When lithium silver selenide (LiAgSe) [P63/mmc] is calculated with HSE06, the calculated band gap is 0.73 eV.
We ran r2SCAN on cesium cadmium yttrium fluoride (CsCdYF6) [P312] (fixed RbCdYF6 cell) and found that its ⟨d_NN⟩ is 2.258 Å and its average of the 6 shortest interatomic distances from the Cs site is 2.910 Å.